DFT (r2SCAN) run on Hg5Sr (P6/mmm, No. 191) finished: shear modulus = 4 GPa, Young's modulus = 13 GPa
DFT (r2SCAN) run on Ruddlesden-Popper TiSr2O4 (I4/mmm, No. 139) finished: shear modulus = 82 GPa, Young's modulus = 207 GPa